## bcc Fe [Im-3m], (110) surface, 11.8 Å film
PBEsol+DMFT results
largest lasting magnetic moment of any d shell in the paramagnetic regime: 2.161 μ_B
largest equal-time local magnetic moment of any d shell: 2.565 μ_B

## yttrium copper oxide (Y2Cu2O5) [Pnma], silver incorporated on the copper sublattice (4-fold site), on 1 of 8 sublattice sites
r2SCAN results
lattice parameter along the a axis: 6.219 angstrom
lattice constant b: 11.20 angstrom
c-axis length: 7.125 angstrom
⟨dNN⟩ (dopant site, 4-fold coordination): 2.251 angstrom
change in average atomic volume: 0.612 %

## tetragonal perovskite cesium strontium chloride, (100) slab, film 11.6 angstroms in thickness
PBEsol results
EA: 2.08 eV

## PdCrO4 [I41md]
PBEsol+DMFT results
computed E_gap: 0.00 eV